Calculated properties

monoclinic HfO2 in P21/c, C on O's site next to Ta on Hf's site, charge -2, spin 1/2, on the O site with 4 Hf at a mean 2.20 Å, about C1 symmetry, nucleus: Ta with 1 C at 2.03 Å and 6 O at 2.08 to 2.28 Å, part of the defect and with the most spin; r2SCAN on HSE06 geometries (remark: transition-metal guests' couplings missed their lab check; the orbital term is left out, and may be large; the isotropic part lacks core polarization; in a test radical the isotropic part was over 25% off the all-electron value); axial component b of the ¹⁸¹Ta hyperfine tensor (A∥ = A_iso + 2b): -46.0 MHz
gas-phase dissociative ionization e⁻ + Nb(vinyl)F4 → Nb(vinyl)F3 + F⁺ + 2 e⁻; CCSD(T)//ωB97X-D3(BJ) (remark: not checked against measurements); 0 K thermochemical threshold energy: 22.69 eV
ordered Mg₀.₅Zn₀.₅O in Pmc2₁, Re-on-Zn substitution, an ordered alloy, with the pure elements as reservoirs; HSE06 (remark: a hybrid suits this metal reservoir poorly; not checked against measurements); defect formation energy of the 0 charge state for EF at the valence band edge: 5.39 eV
aqueous oxidation of the Si-Si bond of Si(OH)3-SiH2CH3 (a cluster model of carbon-doped silicon) by H2O2, 3 further explicit waters, etchant at 1 mol/L, multistep oxidation; LC-ωPBE-D3(BJ)/SMD//B3LYP-D4 (remark: this method missed its lab check); complexation free energy at 25 °C (reactant complex minus separated reactants): 26.7 kJ/mol; G(TS1) − ΣG(isolated reactants) at 25 °C (Si–O bond formation and 3 H transfers): 90.2 kJ/mol; free energy of the adduct intermediate relative to the isolated reactants at 25 °C: 64.6 kJ/mol; ΔG(25 °C) for separated reactants → TS2 (Si–Si and O–O cleavage with Si–O formation and H transfer): 126.5 kJ/mol; product-complex free energy at 25 °C, referenced to the free reactants: -534.7 kJ/mol
amorphous Ta₂O₅ with a surface OH density of 4.7 nm⁻², surface O atom (bonded to Ta, and to Zr of the adsorbate; 0.4 Å below the adsorbate-free surface's top heavy atom) beside the adsorbed product of the step O-H* + ZrCp(NMe2)3 → O-Zr(C5H5)(NMe2)2* + HNMe2, coverage 0.79 per nm²; r2SCAN ΔSCF on r2SCAN+rVV10 geometries (remark: its lab check passed, but had no case like this; one small patch, and a learned potential made the glass; the surface is metastable, as it has a lower form; the product may have lower forms); O 1s binding energy (referenced to the vacuum level of the adsorbate-free surface, calibrated to one measured line): 535.53 eV; O 1s relative binding energy (substrate line set to zero): 0.30 eV; O 1s core-level shift excluding final-state screening, relative to the same line of the substrate: 0.24 eV; relaxation contribution to the O 1s chemical shift with respect to the substrate peak: 0.06 eV
H-modified Cu(111) (1.5 H nm⁻² added to the bare surface), recoil ejection of H from the surface, kick along the outward normal to the H atom, which has 3 H-Cu bonds to the surface and is outermost, 0.66 nm² cell at 0 K; r2SCAN molecular dynamics (remark: this method missed its lab check on differences between elements' cohesive energies); threshold recoil energy Eth: 2.65 eV; recoil-threshold to frozen-atom-removal energy ratio: 1.00
Ir(111) (clean surface), ordered monolayer of the alcohol C18H38O (R-OH → RO* + ½ H2, R = octadecyl), 5.24 molecules per nm², 1 per cell; rev-vdW-DF2 (remark: this kind of calculation missed its lab check); SAM thickness (uncoated surface's top atom to molecules' top atom, H atoms excluded): 24.6 Å
ZnInGaO4 in R3m, Fe on Zn's site, ordered model, charge +2, 4 unpaired electrons, no free-carrier scattering, 1e20 defects/cm³; PBEsol (partly with r2SCAN force constants) + T-matrix and Boltzmann transport (remark: the same calculation in r2SCAN missed its lab check on dopants that give free carriers; leaves out scattering by the defect's spin or reorientation; the real, disordered material conducts heat much less well); average phonon-defect scattering rate at 1.5 THz due to the mass difference only: 0.013 ns⁻¹
amorphous hydrogenated silicon with 10 at.% hydrogen content (simulated as H₁₂Si₁₀₈), reaction Si-Si + HBr → Si-Br + H-Si of one molecule with one Si-Si bond, lowest found in a search over such bonds; PBE0-D3(BJ) on r2SCAN+rVV10 geometries (remark: barely checked against measurements; a learned potential made the glass; some cells of the glass have a lower form; probably about 0.2 eV too low, to judge by coupled cluster on molecules; the molecule may have easier ways to react; the attacked bond doesn't fully break); saddle-point energy (isolated molecule + pristine glass taken as zero): -0.13 eV
α-Al₂O₃, Sc-on-Al substitution, charge -1, 1 unpaired electron, no free-carrier scattering, 1e20 defects/cm³; HSE06 (partly with r2SCAN force constants) + T-matrix and Boltzmann transport (remark: the same calculation in r2SCAN missed its lab check on dopants that give free carriers; the defect's scattering is probably a little low; leaves out scattering by the defect's spin or reorientation); mean phonon scattering rate at 2 THz due solely to defect-induced IFC changes: 0.95 ns⁻¹; mean phonon scattering rate at 3 THz due solely to defect-induced IFC changes: 5.4 ns⁻¹; mean phonon scattering rate at 4 THz due solely to defect-induced IFC changes: 21 ns⁻¹; mean phonon scattering rate at 6 THz due solely to defect-induced IFC changes: 140 ns⁻¹; mean phonon scattering rate at 8 THz due solely to defect-induced IFC changes: 120 ns⁻¹; mean phonon scattering rate at 12 THz due solely to defect-induced IFC changes: 130 ns⁻¹
beta-Si₃N₄ in P6₃/m, Re-on-Si substitution, charge +2, spin 1/2, about Cs symmetry, nucleus: N with 2 Si at 1.77 to 1.79 Å and 1 Re at 1.85 Å, 1.85 Å from the atom with the most spin; HSE06; isotropic hyperfine parameter A_iso of ¹⁴N: -4.24 MHz; axial part b of the ¹⁴N hyperfine interaction (A∥ = a_iso + 2b): 2.26 MHz; e²Qq/h (¹⁴N): 0.83 MHz; asymmetry of the EFG tensor: 0.20; atomic spin population (Voronoi partitioning): 0.021 electrons; site-projected net spin of s character (PAW sphere): -0.001 electrons
amorphous Ga-Zn-O with Ga:Zn = 1:2, O atom (bonded to 1 Ga and 3 Zn at 1.83 to 2.47 Å), defect-free, quenched sample 4; LAK on r2SCAN geometries (remark: such values missed their lab check; a learned potential made the glass); ¹⁷O NMR quadrupolar coupling parameter C_Q: 4.24 MHz
zincblende InP in F4̄3m, In-on-P antisite defect, charge +1, spin 3/2, about Td symmetry, nucleus: P with 4 In at 2.54 to 2.56 Å, 4.24 Å from the atom with the most spin, mean of 12 alike; r2SCAN on HSE06 geometries; atomic spin population (Voronoi partitioning): 0.067 electrons
amorphous In-Ga-Zn oxide (In:Ga:Zn = 2:1:2), Ga atom (bonded to 5 O at 1.86 to 2.33 Å), defect-free, quenched sample 5; r2SCAN with semicore states (remark: such values missed their lab check; a learned potential made the glass; the sign means little, as η is near 1); ⁷¹Ga NMR quadrupolar coupling parameter C_Q: 16.4 MHz
SiH2I2 adsorbed on Si-terminated PtSi(011) (axes b < a < c) precovered with 3.8 CH3 per nm², 1.58 nm² cell; r2SCAN+rVV10//rev-vdW-DF2 (remark: the same calculation in rev-vdW-DF2 missed its lab check on clean surfaces); E_ads (negative if bound): -0.62 eV
amorphous In-Ga-Zn-O (In:Ga:Zn = 5:1:6), In atom (bonded to 5 O; 3.92 Å from the defect) at interstitial H (charge +1; as a hydroxyl; nearest metals Zn at 2.4 Å, Zn at 2.4 Å, In at 2.6 Å, Ga at 2.7 Å and In at 2.9 Å); r2SCAN (remark: not checked against measurements; a learned potential made the glass; without the cell's charged background, about 0.2 eV higher per unit of positive charge; with the core hole its sign may differ); initial-state In 1s core-level binding energy shift relative to the In average in the defect-free film: 0.20 eV; initial-state In 1s core-level shift (CLS) from the same atom's binding energy in the pristine structure: 0.22 eV
H-terminated Si(100)-(2×1) (one H per dimer atom), surface Si atom (bonded to 3 Si, and to V of the adsorbate; 0.1 Å below the adsorbate-free surface's top heavy atom) beside the adsorbed product of the step Si-H* + VOCl3 → Si-VOCl2* + HCl, coverage 0.85 per nm²; r2SCAN ΔSCF on r2SCAN+rVV10 geometries (remark: its lab check passed, but had no case like this; the product may have lower forms); Si 2p3/2 binding energy (referenced to the vacuum level of the adsorbate-free surface, calibrated to one measured line): 103.88 eV; Si 2p3/2 relative binding energy (substrate line set to zero): 0.04 eV; Si 2p3/2 core-level shift excluding final-state screening, relative to the same line of the substrate: 0.03 eV; relaxation contribution to the Si 2p3/2 chemical shift with respect to the substrate peak: 0.01 eV
amorphous hydrogenated silicon carbonitride (a-SiCN:H) containing 21 at.% hydrogen (Si₄₆N₃₂C₂₆H₂₈ model), reaction Si-C + H2 → Si-H + H-C of one molecule with one Si-C bond, at one 2.09 Å bond picked for a low transition state, with the attacked Si bonded to 2 N and 2 C, and the leaving C to 1 H and 3 Si at angles of 101°, 111° and 129° to the bond; PBE0-D3(BJ) on r2SCAN+rVV10 geometries (remark: the glass is a bond-switching model; this glass's gap and easiest reactions may be those of defects); theoretical supercell bandgap at the Γ point prior to insertion of the molecule: 3.19 eV; theoretical Eg (supercell, Γ, pre-reaction complex): 3.11 eV; theoretical gamma-point energy gap of the simulation cell at the TS geometry: 3.09 eV; theoretical cell bandgap at the Γ point after the reaction: 2.79 eV
B3-type ZnO:Sc with cation-site occupancies of 8.33% Sc and 4.17% compensating vacancies, stress-free, one quasi-random Zn42Sc4O48 cell; HSE06 on r2SCAN+rVV10 geometries (remark: not checked against measurements); relative energy with respect to the wurtzite phase: 23.1 meV per formula unit
amorphous In-Ga-Zn oxide (In:Ga:Zn = 1:1:4), Ga atom (bonded to 4 O; 2.74 Å from the defect) at an O vacancy with one H 3.4 Å away (charge -1; as H on metal; the missing O was bonded to 1 Ga and 2 Zn; the metals nearest to the vacant site are Zn at 1.6 Å, Zn at 1.7 Å, Zn at 2.1 Å, Zn at 2.2 Å and Zn at 3.3 Å); r2SCAN (remark: not checked against measurements; a learned potential made the glass; it may ionize in a larger cell; metals trap two of the electrons, and in HSE06 such forms are almost never as stable as charge +1; includes a lasting rearrangement of the glass; without the cell's charged background, about 0.2 eV higher per unit of positive charge; with the core hole its sign may differ); initial-state Ga 1s core-level binding energy shift relative to the Ga average in the defect-free film: -0.07 eV; initial-state Ga 1s core-level shift (CLS) from the same atom's binding energy in the pristine structure: -0.14 eV
4H-SiC, Mg-on-Si substitution paired with an Al-on-Si substitution, 4H polytype, charge -1, spin 1, on the hexagonal site of Si and the quasi-cubic site of Si, about Cs symmetry, nucleus: Al with 4 C at 1.96 to 1.99 Å, part of the defect, 1.96 Å from the atom with the most spin; DD-PBE0 on HSE06 geometries (remark: the isotropic part lacks core polarization); isotropic component of the aluminum-27 hyperfine interaction: -12.4 MHz; ²⁷Al anisotropic hyperfine constant b (A∥ = a + 2b): 1.58 MHz
Ga₂O₃ (amorphous), Ga atom (bonded to 5 O; 2.98 Å from the defect) at an O vacancy (charge 0; the missing O was bonded to 3 Ga; nearest metals Ga at 1.4 Å, Ga at 1.8 Å, Ga at 2.2 Å, Ga at 2.8 Å and Ga at 3.0 Å); HSE06 on r2SCAN geometries (remark: such values missed their lab check; a learned potential made the glass); ⁷¹Ga NMR quadrupolar coupling parameter C_Q: 14.7 MHz
*CH₃CH₂OH → *CH₃CHOH + *H on PF₃*-precovered Mo(110), 3.6 PF₃* nm⁻², 1.12 nm² cell; optB88-vdW//rev-vdW-DF2 (remark: the same calculation in rev-vdW-DF2 missed its lab check on clean surfaces' barriers; any barrier to entering the layer is left out); saddle-point energy with respect to the gaseous reactant: -0.53 eV
gaseous Ir(hfac), name: (hexafluoroacetylacetonato)iridium; binary-encounter-Bethe (BEB) theory on G0W0 levels//ωB97X-D3(BJ) (remark: not checked against measurements); σ_max (total electron-impact ionization): 25.9 Å²; electron energy at which the ionization cross section peaks: 94 eV
W diffusion along the fcc Rh Σ3[11̄0](111) STGB; r2SCAN (remark: this method missed its lab check); diffusion barrier of the W_RhV_Rh pair along [11̄0]: 2.24 eV; diffusion barrier of the W_RhV_Rh pair along [112̄]: 2.24 eV
O-site vacancy in 1:2 In:Ga amorphous oxide (cation atomic ratio), Fermi level at the conduction band minimum, against ½O2; HISS (remark: a learned potential made the glass; not checked against measurements); inter-sample standard deviation of the lowest formation energy plus the long-range migration barrier, charge state +2: 0.24 eV
shorted parallel-plate capacitor made of (0001)-oriented WZ Al₀.₆₇Sc₀.₃₃N and (111)-oriented, titanium-terminated TiN electrodes, 8 cation planes thick, ordered alloy with zigzag chains of the rarer cation, rock-salt TiN strained to fit the film, abrupt single-domain model, with 1/3 H added for each outermost cation at its top interface, polarized toward the top interface; PBEsol with a finer k-mesh on r2SCAN+rVV10 geometries (remark: not checked against measurements; the electrode is strained by up to 5.6%; includes any change in the interface's reconstruction); uncorrected E_add(H) relative to the stoichiometric interface and H₂ at 0 K: -1.08 eV per H added
an O vacancy near the interface of amorphous Al2O3 on amorphous SiO2, 0.9 Å into the amorphous SiO2 from interface 1, total charge 0, reaction: Si-Si + H2O → Si-OH + H-Si; HSE06 (remark: one path at one site in one model; an end point may not be fully relaxed; more than one step, with one saddle converged; the path dips below its end; the products have a lower arrangement; not checked against measurements); ETS − EFS: 1.25 eV
Ca/Ti co-doped rocksalt Al₀.₆₇Sc₀.₃₃N with 4.17% Ca and 4.17% Ti on the cation sites, stress-free, one quasi-random Al28Sc16Ti2Ca2N48 cell; r2SCAN (remark: not checked against measurements); cell parameter a: 4.265 Å
WOCl₄ on the Si-terminated (112) surface of tetragonal WSi₂ bearing 4.8 CH₃ species per nm², 1.24 nm² cell; rev-vdW-DF2 (remark: this method missed its lab check on clean surfaces; includes a transfer of charge that depends on the cell, and is probably overstated; an adsorbed state may be short-lived; it binds differently on the clean surface); shift in adsorption energy vs. the clean surface (positive if weaker): 1.55 eV
S solute atom at the [11̄0]-axis Σ11 symmetric tilt CSL boundary on the (113) plane of fcc Au, substituting on the most compressed Au site, one solute atom per 0.71 nm²; r2SCAN (remark: this method missed its lab check); segregation energy relative to a substitutional site in bulk Au (negative = favorable segregation): 0.04 eV
sinoite (Si₂N₂O), O-on-N antisite defect paired with an Al-on-Si substitution, charge +1, spin 1/2, about C1 symmetry, nucleus: O with 2 Si at 1.73 Å and 1 Al at 1.85 Å, part of the defect, 2.89 Å from the atom with the most spin; DD-PBE0 on HSE06 geometries; isotropic part of the ¹⁷O hyperfine tensor: 1.25 MHz; anisotropic ¹⁷O hyperfine coupling constant b (A∥ = a + 2b): -0.21 MHz; CQ(¹⁷O): 5.25 MHz; atomic spin population (Voronoi partitioning): -0.002 electrons